DFT results

formula & case & functional & remark & result \\
\hline
Ru substituting for Co at the coincidence interface of Si-terminated CoSi2(111) with Ru(0001) & 0.86 nm² of interface per solute atom, supercell with 7:13 surface cells, rotation angle 5.2°, in-plane strains in Ru of 2% and 2% & DFT-r2SCAN & not checked against measurements; an idealized interface, with no sites tried inside the Ru; the conductor would break within itself first & free-surface segregation energy from a substitutional site in bulk CoSi2 (negative if bound) (solute on the Ru fracture surface) 2.07 eV \\
Al substituting for Si at the coincidence interface of Si-terminated CoSi2(111) with two sheets of graphene & one solute atom per 1.10 nm², matched at 3:7 surface cells, rotated by 10.9°, graphene strained by 0.1% and 0.1% & r²SCAN+rVV10 & not checked against measurements; an idealized interface, with no sites tried inside the graphene & free-surface segregation energy from a substitutional site in bulk CoSi2 (negative if bound) (solute on the CoSi2 fracture surface) -0.04 eV \\